First-principles data

Calculations on the band of the O-H stretch of hydrogen-bonded OH bonded to Si (the lower in wavenumber of 2 such; 2 modes per cell) at the reacting site after the step O-H* + Si(nPr)(OMe)3 → O-Si(OMe)3* + C3H8 on amorphous SiO2 with 4.1 OH per nm² (1.5 nm² cell) with rev-vdW-DF2 (remark: one small patch, and a learned potential made the glass; the product may have lower forms) yield an average length of the stretching bonds of 0.995 Å. With rev-vdW-DF2, we obtain for the band of the Ru-O stretch of O bonded to Mo and Ru (mixed with the Mo-Cl stretch of Cl bonded to Mo; the higher in wavenumber of 2 such; one mode per cell) at the reacting site after the step MoO2Cl2 → MoO2Cl* + Cl* on pristine Ru(0001) (1.0 nm² cell) (remark: the product may have lower forms) an average length of the stretching bonds of 2.074 Å.